DFT results

| formula | space group | theory | lowest optical phonon at the zone centre (negative if imaginary) [cm⁻¹] |
|---|---|---|---|
| monoclinic Mo4W | C2/m | PBEsol | 141.9 |